Computed values

At the PBEsol ΔSCF on r²SCAN+rVV10 geometries level, a surface Zr atom (bonded to 6 O, and to I of the adsorbate; 1.5 Å below the adsorbate-free surface's top heavy atom; one of 2 alike) beside intact adsorbed HfI4 on hydroxylated monoclinic ZrO2(-111), with 4.5 bridging OH per nm² (coverage 0.75 per nm²) (remark: its lab check passed, but had no case like this; a bond of the surface opens; less sure for a transition metal in a compound) shows a XPS chemical shift of Zr 3d5/2 from the substrate component of 0.07 eV.